Cd2OTe (space group I-42d), neutral Cd vacancy, 32-atom cell
functional: GGA-PBEsol
density of states within about 0.4 eV of the Fermi energy: 0.217 states/eV per atom